Formula; Space group; Case; Functional; Remark; Result
TaZnO3F; P-1, No. 2; substitutional chlorine on the oxygen site (Cl_O), site 2i at 0.21 0.38 0.9; r2SCAN with HSE06 band edges; -; emission width at 300 K (hole capture at charge 0) 0.61 eV
α-quartz SiO2; -; chromium hopping between interstitial positions, q = 0, unpaired electrons: 4; r²SCAN; this method missed its lab check; migration barrier (along [0 0 1]) 0.98 eV